Simulation summary

At the r2SCAN+U level, the (101̄1) CrFeO₃ surface in #148 (top layer O, then Fe) shows a vertical relaxation of surface oxygen (negative towards the centre of the slab) of -0.10 Å.
At the r2SCAN+rVV10 with HSE06 band edges level, O_As in Ge₂SiAs₃ in #12 (site 4i at 0.34 0 0.33, in the growth that favours it most) shows an E_form (EF at midgap) of 2.84 eV.
According to r²SCAN, Ca₃BN₃ in #123 has a distance to the convex hull of 0.0 meV/atom, a cohesive energy Ec of 5.10 eV per atom and a theoretical density of 2.82 g/cm3.
According to r2SCAN with HSE06 band edges, S on F's site in BaGa(BO3)F2 in P63/m (in the growth that favours it most) (remark: further charges may be stable) has an E_form (EF at midgap) of 2.39 eV.
At the DD-RSH-CAM level, K_Ba in Ba₂SiSe₄ in #11 (site 2e at 0.3 0.25 0.58) (remark: further charges may be stable) shows a (-1/0) level relative to the valence band maximum of 0.63 eV and a (-1/0) level's depth below the conduction band minimum of 3.19 eV.
According to r²SCAN, the (001) surface of BeGeAsP in Cc (ending in half a plane of AsP over BeGe, from the bulk band edges) has an electron affinity (EA) of 4.48 eV.
According to r2SCAN+U, the (0 0 1) FeB₂O₄ surface in #2 (top layer O, then B) has a surface energy of 0.63 J/m^2.
According to r²SCAN, the (1 0 4) GaIn₃Rh₄ surface in #123 (top layer GaIn3Rh4, then GaIn3Rh4) has a surface energy of 1.26 J/m^2.
At the r2SCAN+rVV10 with HSE06 band edges level, As_Se in γ-InSe in #160 (site 3a at 0 0 0.28, in the growth that favours it most) shows a ΔEf(q = 0) with the Fermi energy at the VBM of 1.32 eV and a ΔEf(q = -1) with the Fermi energy at the VBM of 1.37 eV.
According to HSE06, the (0 0 1) stannite-type ZnCu₂SiTe₄ surface (top layer half a layer of Cu, then 2 Te, from the bulk band edges) has an electron affinity (EA) of 3.74 eV.
At the r2SCAN with HSE06 band edges level, W_Sn in WSnCu₆Se₈ in #216 (remark: further charges may be stable) shows an unpaired-spin count for q = +2 of 0.00, an unpaired-spin count for q = +1 of 1 and an unpaired-spin count for q = 0 of 2.
According to r2SCAN+rVV10, In2NpF4 in P-1 has a magnitude of ms(Np) with SOC of 3.12 Bohr magnetons.
According to r²SCAN, the (101̄1) Hf₂CN surface in #166 (top layer N, then Hf) has a WF of 4.36 eV.
At the r2SCAN with HSE06 band edges level, V_O in Al₂SrGeO₆ in #15 (site 8f at 0.14 0.21 0.7) (remark: further charges may be stable) shows a (0/+2) level relative to the valence band maximum of 2.96 eV and a (0/+2) level's depth below the conduction band minimum of 2.65 eV.
At the r²SCAN level, electron self-trapping in Y₄GeO₈ in #62 shows an energy gain of the trapped state over the delocalized state of 0.99 eV, an energy level below the conduction band minimum of 3.03 eV and a structural distortion energy ΔE_dist of 2.04 eV.
At the r2SCAN with HSE06 band edges level, N on O's site in CaZrSi2O7 in C2 (site 2b at 0 0.23 0.5) shows a full width at half maximum of the emission band at 300 K for electron capture at charge 0 of 0.83 eV.
According to r²SCAN, the (1 1 0) MoTiN₂ surface in #123 (top layer MoTiN2, then MoTiN2) has a WF of 3.38 eV.
At the HSE06 level, V_S in Ge₂P₂S₆ in #7 (site 2a at 0.97 0.23 0.55) (remark: further charges may be stable) shows a (+1/+2) level relative to the valence band maximum of 0.20 eV, a (+1/+2) level's depth below the conduction band minimum of 2.69 eV, a (0/+1) level relative to the valence band maximum of 0.22 eV, a (0/+1) level's depth below the conduction band minimum of 2.67 eV, a (-1/0) level relative to the valence band maximum of 2.44 eV and a (-1/0) level's depth below the conduction band minimum of 0.45 eV.
According to HSE06, the (112̄0) ZnZrS₃O₁₂ surface in #161 (top layer 4 O, then S and S, from the bulk band edges) has an electron affinity (EA) of 4.83 eV.
According to r2SCAN+U, the (2 1 1) Ti₄Fe₃CaO₁₂ surface in #204 (top layer O, then O and O, from the bulk band edges) has an ionization energy of 6.08 eV.
At the HSE06 level, V_Sr in Sr₃B₆O₁₁F₂ in #4 (site 2a at 0.44 0.64 0.47) shows a (-2/-1) level relative to the valence band maximum of 1.31 eV and a (-2/-1) level's depth below the conduction band minimum of 5.94 eV.
At the HSE06 level, Ti_Ta in M'-TaYO₄ (remark: further charges may be stable) shows a (-1/+1) level relative to the valence band maximum of 1.11 eV, a (-1/+1) level's depth below the conduction band minimum of 4.56 eV, a (-2/-1) level relative to the valence band maximum of 4.99 eV and a (-2/-1) level's depth below the conduction band minimum of 0.68 eV.
At the HSE06 level, the Ge_Y–Hᵢ complex in bixbyite Y₂O₃ (remark: shallow levels aren't counted) shows a highest stable charge state q_max of 2 e.
At the r2SCAN with HSE06 band edges level, V_O in Ga₅Bi₃O₁₂ in #230 (remark: further charges may be stable) shows a photoluminescence linewidth at 300 K for recombination of a valence-band hole with the defect in charge state +1 of 0.69 eV.